DFT results

When subsurface fluorine occupying an interstitial position in Mo(110) (adsorbate density 5.3 F nm⁻² (3/cell), lowest-energy position of the weakest-bound atom for depths from 2.15 to 4.3 Å, remaining adsorbates on the surface) is calculated with rev-vdW-DF2 (remark: this method missed its lab check on pure metals), the energy relative to adsorbed F is 5.14 eV.
We ran rev-vdW-DF2 on interstitial F in the subsurface of Si-terminated C54-TiSi2(111) (axes a < b < c, the most weakly bound atom of an adsorbed layer of 4.4 F atoms/nm² (3 per cell), with the others left on the surface, most stable site up to 2.15 Å deep) (remark: this method missed its lab check on pure metals; the clean surface is partly reconstructed; reference state: metastable, as a structure with another adatom moved lies lower) and found that its energy relative to adsorbed F is 2.71 eV.
We ran rev-vdW-DF2 on interstitial fluorine just below the Al/Sc-terminated (111) surface of Al3Sc (F coverage 4.6 atoms/nm² (4 per cell), most weakly bound atom at its most stable subsurface site within 2.15 Å of the surface, the rest staying adsorbed) (remark: this method missed its lab check on pure metals; metastable, as a structure with another adatom moved lies lower) and found that its energy relative to adsorbed F is 1.27 eV.
When subsurface fluorine occupying an interstitial position in Ir(111) (adsorbate density 10.3 F nm⁻² (6/cell), lowest-energy position of the weakest-bound atom for depths from 2.15 to 4.3 Å, remaining adsorbates on the surface) is calculated with BEEF-vdW on rescaled rev-vdW-DF2 geometries (remark: the same calculation in rev-vdW-DF2 missed its lab check on pure metals), the energy relative to adsorbed F is 6.02 eV.
We ran rev-vdW-DF2 on an interstitial F atom beneath the tetragonal MoSi2(112) surface with Si termination (F coverage 4.8 atoms/nm² (4 per cell), most weakly bound atom at its most stable subsurface site within 2.15 Å of the surface, the rest staying adsorbed) (remark: this method missed its lab check on pure metals; a host atom moved far off its site) and found that its energy relative to adsorbed F is 3.56 eV.
When subsurface interstitial F under the W(110) surface (the most weakly bound atom of an adsorbed layer of 5.3 F atoms/nm² (3 per cell), with the others left on the surface, most stable site up to 2.15 Å deep) is calculated with RPBE on rescaled rev-vdW-DF2 geometries (remark: the same calculation in rev-vdW-DF2 missed its lab check on pure metals), the energy relative to adsorbed F is 5.30 eV.
When F at a subsurface interstitial site of Si-terminated CoSi2(111) (F coverage 4.0 atoms/nm² (2 per cell), most weakly bound atom at its most stable subsurface site within 2.58 Å of the surface, the rest staying adsorbed) is calculated with RPBE on rescaled rev-vdW-DF2 geometries (remark: the same calculation in rev-vdW-DF2 missed its lab check on pure metals; the thin clean slab is slightly more stable with its upper planes slid; metastable, as a structure with a displaced host atom lies lower), the energy relative to adsorbed F is 3.73 eV.
We ran rev-vdW-DF2 on interstitial fluorine just below the aluminum-terminated (001) surface of θ-phase CuAl2 (F coverage 5.5 atoms/nm² (4 per cell), most weakly bound atom at its most stable subsurface site within 2.15 Å of the surface, the rest staying adsorbed) (remark: this method missed its lab check on pure metals) and found that its energy relative to adsorbed F is 1.24 eV.
We ran BEEF-vdW on rescaled rev-vdW-DF2 geometries on interstitial fluorine just below the Al/Ir-terminated (110) surface of IrAl (areal fluorine concentration 2.0 nm⁻², lowest-energy configuration with the atom in the first 2.15 Å below the surface) (remark: the same calculation in rev-vdW-DF2 missed its lab check on pure metals; a whole plane shifted sideways, so it may depend on the slab's size; reference state: has an imaginary mode, so a lower structure may lie near) and found that its energy relative to adsorbed F is 4.74 eV.